With r2SCAN meta-GGA, we obtain for the Sc₄RhIn₃(1 1 1) surface (space group Im3̄m) a γ_surf of 1.14 J m⁻². With r²SCAN+rVV10, we obtain for the Na₂Pb₂S₃(101̄1) surface (space group P3̄m1) a γ_surf of 0.22 J m⁻². Calculations on Ba4CdSn11O16 (space group Pm) with r²SCANh yield a heat of formation of -1.79 eV per atom. With HSE06 hybrid DFT, we obtain for MgMo₃S₄ (space group P1̄) a calculated bandgap of 1.89 eV. Calculations on a neutral Au vacancy defect (VAu) in Gd₂AuGe (space group Amm2) (Au-rich) with r2SCAN meta-GGA yield a defect formation enthalpy ΔHf of 1.98 eV. With r²SCAN+rVV10, we obtain for PdTl₂As (space group R3m) a density of 9.63 g/cm^3, an E_hull (compound itself excluded from the hull) of 39 meV per atom, an atomization energy per atom of 3.22 eV per atom and a Fermi-level density of states of 0.24 per eV per atom. With r²SCAN+rVV10, we obtain for HoTeI (space group Pmmn) a volume of 37.6 Å³/atom. Calculations on a neutral O vacancy defect (Va_O) in Mn₂V₃O₈ (space group Pca2₁) with r²SCAN+U yield a total magnetic moment difference (cell with one vacancy minus perfect cell) of 2 Bohr magnetons.